DFT results

Calculations on YNbN2 (space group P63/mmc) (ion: Cu, by: interstitial, directions: 1) with r²SCAN (on a learned potential's structures, which DFT didn't relax again where its forces were small, with any size correction from that potential's own relaxations) yield a diffusion barrier of interstitial copper along the most favourable path of 1.82 eV. Calculations on BiCuP2S6 (space group P-1) with the study of doping limits (r²SCAN+rVV10, against HSE06's band edges) yield an E_C − E_F at the n-type doping limit of 0.77 eV. Calculations on monoclinic AlCu3Ti (space group P2_1/m) with r²SCAN yield a maximum on-site magnetic moment of 0.73 μB, a μ_0M_s of 0.17 T, a magnitude of the spin polarisation of the Fermi-level density of states of 10 % and an energetic preference for ferromagnetism over the lowest-lying alternative ordering of 6 meV per magnetic atom. Calculations on rhombohedral Sc4S (space group R-3m) with r²SCAN+rVV10 yield a ρ of 3.11 g/cm^3, an energy above the convex hull of competing phases of 65 meV/atom, a cohesive energy per atom of 4.79 eV/atom and an electronic density of states at the Fermi level N(E_F) of 0.70 per eV per atom. Calculations on the orthorhombic CoB (210) surface (space group Pnma) with r²SCAN (remark: on (210), O next to B, H to Co) yield a r²SCAN barrier height ΔE‡ for dissociating adsorbed H2O of 1.10 eV, a r²SCAN barrier height E_b for dissociative chemisorption of gaseous H2O of 0.52 eV and a H2O dissociation TS energy (r2SCAN) of 0.517 eV. Calculations on tetragonal Pd7MnGe2 (space group I4/mmm) with r²SCAN yield an atomic volume of 16 Å3/atom. Calculations on orthorhombic VAl2O5 (space group Cmcm) with HSE06 yield a formation energy from the elements of -2.9 eV/atom. With HSE06, we obtain for tetragonal MgRbP (space group P4/nmm) a net spin moment of 0.0 μB/atom. Calculations on the monoclinic GaY6Se2S3 (10-1) surface (space group C2/m) with r²SCAN+rVV10 yield a surface energy per unit area of 0.9 J/m2. With r²SCAN, we obtain for the tetragonal TcNb3 (110) surface (space group P4/mmm) a surface energy per unit area of 2.6 J/m2. With r²SCAN, we obtain for the rhombohedral Zn6Nb7 (11-26) surface (space group R-3m) an electron work function of 4.1 eV. Calculations on the cubic UB12 (210) surface (space group Fm-3m) with r²SCAN yield a surface energy per unit area of 3.2 J/m2. With r²SCAN0, we obtain for Ba24Sr11CrO36 (space group Pm) a calculated E_gap of 3.5 eV. With RPBE, we obtain for the orthorhombic RuCoO4 (100) surface (space group Cmmm) a RPBE-calculated adsorption energy E_ads for OH of 0.94 eV, a RPBE-calculated adsorption energy E_ads for OOH of 3.86 eV and an OH adsorption energy minus OOH adsorption energy using the RPBE functional of -2.914 eV. Calculations on TbAlGe2O7 (space group P21/c) (face: (0 1 1)) with a learned potential, on slabs that it relaxed and DFT didn't yield an average surface energy of the equilibrium crystal shape from slabs relaxed with a machine-learned potential rather than DFT of 1.41 J/m2, a relative area of the predominant {hkl} family on the equilibrium crystal shape (ECS), from MLIP-optimized slabs without DFT reoptimization of 15 %, an equilibrium morphology flatness from MLFF-optimised slabs without DFT re-optimisation of 1.08, an elongation of the Wulff construction from slabs optimized with a machine learning interatomic potential but not with DFT of 1.265, a sphericity of the equilibrium crystal shape from slabs relaxed with a machine-learning potential rather than DFT of 0.92 and a proportion of the equilibrium habit covered by {011} faces, based on MLP-relaxed slabs without DFT re-relaxation of 0.00 %. Calculations on hexagonal HgK6Se4 (space group P6_3mc) with r²SCAN+rVV10 yield a formation energy from the elements of -1.2 eV/atom. With r²SCAN+rVV10, we obtain for monoclinic Au7Ag6 (space group C2/m) (NSP calculation) a ρ of 14.28 g/cm^3, a cohesive energy per atom of 3.49 eV/atom and an electronic density of states at the Fermi level N(E_F) of 0.261 per eV per atom. Calculations on triclinic Bi5NaO8 (space group P-1) with r²SCAN yield a Fröhlich α_e of 2.96, a Fröhlich polaron binding energy for electrons of 136.0 meV, a m_p* (large electron polaron) of 1.874 mₑ, an electronic dielectric constant used for the polaron calculation of 4.87, a static dielectric constant used in the polaron calculation of 22.4 and a mean longitudinal optical phonon energy ħω_LO of 44 meV. With a fit to the RPA's screening (on r²SCAN's bands), we obtain for tetragonal LaVO4 (space group I41/amd) an inverse screening length of 1.36 Å⁻¹. Calculations on orthorhombic Nb2Tl5S4Cl9 (space group Immm) with r²SCAN+rVV10 yield a net spin moment of 0.0 μB/atom. Calculations on trigonal HgAs2O6 (space group P-31m) with r²SCAN yield an elongation of the crystal's equilibrium form of 1, a Wulff shape flatness of 1.13, an area fraction of the dominant facet family in the Wulff shape of 53 %, a ⟨γ⟩_Wulff of 0.66 J/m2, a formation energy at a particle size of 5 nm of -1.076 eV/atom and an equilibrium crystal shape (ECS) sphericity Ψ of 0.93. Calculations on triclinic RuTi15Cu8O40 (space group P1) with HSE06 (remark: the magnetic order is undecided) yield a maximum on-site magnetic moment of 1.08 μB, a μ_0M_s of 0.03 T and an energetic preference for ferromagnetism over the lowest-lying alternative ordering of -8 meV per magnetic atom. With r²SCAN+rVV10, we obtain for La2Zr2O7 (space group Fd-3m) a ρ of 6.06 g/cm^3, an energy above the convex hull of competing phases of -59 meV/atom and a cohesive energy per atom of 7.52 eV/atom. Measurements on it find a density of 6.05 g/cm³. With the study of adsorption in HSE06+D4 (starting from r²SCAN's structures), we obtain for the (112) surface of LaCu4 (space group I-4m2) an adsorption energy of hydrogen from HSE06 with the D4 dispersion correction of -0.903 eV.